Computed values

At the DFT (r2SCAN) level, polar orthorhombic (Pca21) HfO2 with Sc on 12.5% of the cation sites and compensating vacancies on 3.12% of the O sites ((001) film at 0% biaxial strain, one quasi-random Hf28Sc4O62 cell, uniform polarization reversal with oxygen crossing the cation planes, through Pbcm) (remark: the same calculation in r2SCAN+rVV10 missed its lab check; real films switch at far lower fields) shows an E<sub>c</sub>,int from the path's maximum slope, forward direction of 16.9 MV/cm and an intrinsic coercive field for backward switching, from the steepest slope of the energy path of 16.7 MV/cm.

At the DFT (PBEsol) level, vacancy-compensated Er-doped Pca2₁ Hf<sub>0.5</sub>Zr<sub>0.5</sub>O<sub>2</sub>, Er on 6.25% of cation sites and vacancies on 1.56% of O sites ((111) film at -2% biaxial strain, one quasi-random Hf15Zr15Er2O63 cell, uniform polarization reversal through the tetragonal structure) (remark: the same calculation in r2SCAN+rVV10 missed its lab check; real films switch at far lower fields) shows an E<sub>c</sub>,int from the path's maximum slope, forward direction of 8.2 MV/cm and an intrinsic coercive field for backward switching, from the steepest slope of the energy path of 7.8 MV/cm.

At the r²SCAN+rVV10 level, Pca2₁ HfO<sub>2</sub>:N (3.12% anion-site substitution, 1.56% of O sites vacant for charge compensation) ((111) film at -2% biaxial strain, Hf32O61N2 cell, uniform polarization reversal with the polar and spacer layers swapping roles) (remark: this method missed its lab check; real films switch at far lower fields) shows an E<sub>c</sub>,int from the path's maximum slope, forward direction of 12.6 MV/cm and an intrinsic coercive field for backward switching, from the steepest slope of the energy path of 10.0 MV/cm.

According to DFT-LDA, Ba,Mo-codoped polar orthorhombic ZrO<sub>2</sub> (Pca2₁) with 3.12% Ba and 3.12% Mo on the cation sites (stress-free, one quasi-random Zr30BaMoO64 cell, uniform polarization reversal with oxygen crossing the cation planes, through Pbcm) (remark: the same calculation in r2SCAN+rVV10 missed its lab check; real films switch at far lower fields) has an E<sub>c</sub>,int from the path's maximum slope, forward direction of 13.9 MV/cm and an intrinsic coercive field for backward switching, from the steepest slope of the energy path of 16.1 MV/cm.

At the DFT (PBEsol) level, Mg-doped wurtzite AlN with 18.8% cation substitution and compensating N vacancies on 6.25% of N sites (stress-free, one quasi-random Al39Mg9N45 cell, uniform polarization reversal through the layered hexagonal structure) (remark: the same calculation in r2SCAN+rVV10 missed its lab check; real films switch at far lower fields) shows an E<sub>c</sub>,int from the path's maximum slope, forward direction of 14.6 MV/cm and an intrinsic coercive field for backward switching, from the steepest slope of the energy path of 14.8 MV/cm.

According to r²SCAN+rVV10, La/Cl co-substituted polar orthorhombic Hf<sub>0.5</sub>Zr<sub>0.5</sub>O<sub>2</sub>, La at 6.25% of the cation sublattice and Cl at 3.12% of the anion sublattice (stress-free, one quasi-random Hf15Zr15La2O62Cl2 cell, uniform polarization reversal with oxygen crossing the cation planes, through Pbcm) (remark: this method missed its lab check; real films switch at far lower fields) has an E<sub>c</sub>,int from the path's maximum slope, forward direction of 13.3 MV/cm and an intrinsic coercive field for backward switching, from the steepest slope of the energy path of 12.1 MV/cm.

At the DFT (r2SCAN) level, (Zn, Si)-codoped w-Al<sub>0.75</sub>Sc<sub>0.25</sub>N with Zn on 4.17% and Si on 4.17% of cation sites (stress-free, one quasi-random Al32Sc12Si2Zn2N48 cell, uniform polarization reversal through the layered hexagonal structure) (remark: the same calculation in r2SCAN+rVV10 missed its lab check; real films switch at far lower fields) shows an E<sub>c</sub>,int from the path's maximum slope, forward direction of 19.2 MV/cm and an intrinsic coercive field for backward switching, from the steepest slope of the energy path of 18.9 MV/cm.

At the r²SCAN+rVV10 level, Al,W-codoped polar orthorhombic HfO<sub>2</sub> (Pca2₁) with 12.5% Al and 6.25% W on the cation sites (stress-free, one quasi-random Hf26Al4W2O64 cell, uniform polarization reversal through the tetragonal structure) (remark: this method missed its lab check; the path passes a structure below both polar states; probably an upper bound; the tetragonal structure is distorted; real films switch at far lower fields) shows an E<sub>c</sub>,int from the path's maximum slope, forward direction of 15.5 MV/cm and an intrinsic coercive field for backward switching, from the steepest slope of the energy path of 21.7 MV/cm.

At the DFT (r2SCAN) level, Y,Ta-codoped polar orthorhombic Hf<sub>0.5</sub>Zr<sub>0.5</sub>O<sub>2</sub> (Pca2₁) with 6.25% Y and 6.25% Ta on the cation sites ((001) film at +2% biaxial strain, one quasi-random Hf14Zr14Y2Ta2O64 cell, uniform polarization reversal with oxygen crossing the cation planes, through Pbcm) (remark: the same calculation in r2SCAN+rVV10 missed its lab check; real films switch at far lower fields) shows an E<sub>c</sub>,int from the path's maximum slope, forward direction of 16.5 MV/cm and an intrinsic coercive field for backward switching, from the steepest slope of the energy path of 16.4 MV/cm.

At the r²SCAN+rVV10 level, Sr,W-codoped polar orthorhombic Hf<sub>0.5</sub>Zr<sub>0.5</sub>O<sub>2</sub> (Pca2₁) with 3.12% Sr and 3.12% W on the cation sites (stress-free, one quasi-random Hf15Zr15SrWO64 cell, uniform polarization reversal with the polar and spacer layers swapping roles) (remark: this method missed its lab check; real films switch at far lower fields) shows an E<sub>c</sub>,int from the path's maximum slope, forward direction of 10.6 MV/cm and an intrinsic coercive field for backward switching, from the steepest slope of the energy path of 9.4 MV/cm.

At the DFT-LDA level, vacancy-compensated Mg-doped Pca2₁ HfO<sub>2</sub>, Mg on 6.25% of cation sites and vacancies on 3.12% of O sites ((001) film at -2% biaxial strain, one quasi-random Hf30Mg2O62 cell, uniform polarization reversal with oxygen crossing the cation planes, through Pbcm) (remark: the same calculation in r2SCAN+rVV10 missed its lab check; real films switch at far lower fields) shows an E<sub>c</sub>,int from the path's maximum slope, forward direction of 27.4 MV/cm and an intrinsic coercive field for backward switching, from the steepest slope of the energy path of 17.6 MV/cm.

At the DFT-LDA level, polar orthorhombic (Pca21) HfO<sub>2</sub> with N on 3.12% of the anion sites and F on 3.12% of the anion sites (stress-free, Hf32O60N2F2 cell, uniform polarization reversal through the tetragonal structure) (remark: the same calculation in r2SCAN+rVV10 missed its lab check; the tetragonal structure is distorted; real films switch at far lower fields) shows an E<sub>c</sub>,int from the path's maximum slope, forward direction of 20.9 MV/cm and an intrinsic coercive field for backward switching, from the steepest slope of the energy path of 20.9 MV/cm.

According to DFT (PBEsol), (Li, Si)-codoped w-AlN with Li on 2.08% and Si on 4.17% of cation sites (stress-free, one quasi-random Al45Si2LiN48 cell, uniform polarization reversal through the layered hexagonal structure) (remark: the same calculation in r2SCAN+rVV10 missed its lab check; real films switch at far lower fields) has an E<sub>c</sub>,int from the path's maximum slope, forward direction of 26.8 MV/cm and an intrinsic coercive field for backward switching, from the steepest slope of the energy path of 26.9 MV/cm.

According to DFT (r2SCAN), vacancy-compensated Be-doped Pca2₁ ZrO<sub>2</sub>, Be on 3.12% of cation sites and vacancies on 1.56% of O sites ((001) film at +2% biaxial strain, one quasi-random Zr31BeO63 cell, uniform polarization reversal with oxygen crossing the cation planes, through Pbcm) (remark: the same calculation in r2SCAN+rVV10 missed its lab check; real films switch at far lower fields) has an E<sub>c</sub>,int from the path's maximum slope, forward direction of 21.6 MV/cm and an intrinsic coercive field for backward switching, from the steepest slope of the energy path of 13.5 MV/cm.

At the r²SCAN+rVV10 level, vacancy-compensated La-doped Pca2₁ HfO<sub>2</sub>, La on 6.25% of cation sites and vacancies on 1.56% of O sites ((001) film at -3% biaxial strain, one quasi-random Hf30La2O63 cell, uniform polarization reversal with the polar and spacer layers swapping roles) (remark: this method missed its lab check; real films switch at far lower fields) shows an E<sub>c</sub>,int from the path's maximum slope, forward direction of 15.2 MV/cm and an intrinsic coercive field for backward switching, from the steepest slope of the energy path of 8.5 MV/cm.

According to DFT (r2SCAN), Al/F co-substituted polar orthorhombic Hf<sub>0.5</sub>Zr<sub>0.5</sub>O<sub>2</sub>, Al at 6.25% of the cation sublattice and F at 3.12% of the anion sublattice (stress-free, one quasi-random Hf15Zr15Al2O62F2 cell, uniform polarization reversal with the polar and spacer layers swapping roles) (remark: the same calculation in r2SCAN+rVV10 missed its lab check; another path to the same state is lower; real films switch at far lower fields) has an E<sub>c</sub>,int from the path's maximum slope, forward direction of 9.4 MV/cm and an intrinsic coercive field for backward switching, from the steepest slope of the energy path of 7.2 MV/cm.